First-principles data

According to r2SCAN ΔSCF, the metal atom (of those within 4 Å) whose 1s level changes most at interstitial H (charge +1) in amorphous In-Ga-Zn-O (In:Ga:Zn = 2:1:2) (remark: not checked against measurements; a learned potential made the glass; some sites aren't minima in HSE06; some sites include a lasting rearrangement of the glass) has an intersite spread in the chemical shift of the Zn 2p photoelectron binding energy (1σ, restricted to the 14 sites where that atom is Zn) of 0.36 eV.

According to LAK ΔSCF on r2SCAN geometries, the nearest metal to an H on metal at an O vacancy holding one H (charge -1; with two electrons trapped on metals) in amorphous InGaZnO4 of low density (4.75 g/cm³) (remark: not checked against measurements; a learned potential made the glass; some sites may ionize in a larger cell; most sites are probably less stable than at charge +1) has an intersite spread in the chemical shift of the Zn 2p photoelectron binding energy (1σ, restricted to the 5 sites where that atom is Zn) of 0.42 eV.